{"compound": "AgCuGeSe3", "space_group": "Cc", "system": "(010) surface plane, 12.1 Å film", "method": "r2SCAN", "ionization potential (IP) [eV]": 5.2}
{"compound": "Fe7Pt", "space_group": "Im-3m", "system": "neutral Fe vacancy defect (VFe) (next to 8 Fe), 32-atom cell", "method": "PBEsol", "electronic DOS in a window of about ±0.4 eV centered on the Fermi energy [states/eV per atom]": 0.840, "spin polarization P close to the Fermi level [%]": -16.16, "net spin magnetisation per cell [μ_B]": 72.06, "highest spin magnetic moment among all atomic sites [μ_B]": 2.772}
{"compound": "Pt2Ni8Ga", "space_group": "C2/m", "system": "(110) surface, 3.5 Å film", "method": "HISS", "total magnetic moment per atom [μB per atom]": 0.8}
{"compound": "YScN2", "space_group": "C2/m", "method": "PET-MAD-S 1.6 (machine-learned potential)", "atomic volume [Å^3/atom]": 13}
{"compound": "CrIr3", "space_group": "P63/mmc", "system": "(0001) surface plane, 8.5 Å film", "method": "r2SCAN", "mean nearest-neighbour distance [angstrom]": 2.631, "extent of the slab's atomic coordinates along the surface normal [angstrom]": 6.410, "min. internuclear distance [angstrom]": 2.621}
{"compound": "TaMoSSe3", "space_group": "P3m1", "system": "neutral interstitial Ta (Ta_i), 48-atom cell", "method": "LDA", "electronic DOS in a window of about ±0.4 eV centered on the Fermi energy [states/eV per atom]": 0.338}
{"compound": "VTeSe4", "space_group": "C2/m", "method": "HSEsol", "computed E_g [eV]": 0.0}
{"compound": "Zr2TiN", "space_group": "Immm", "method": "r2SCAN", "atomic volume [Å^3/atom]": 17}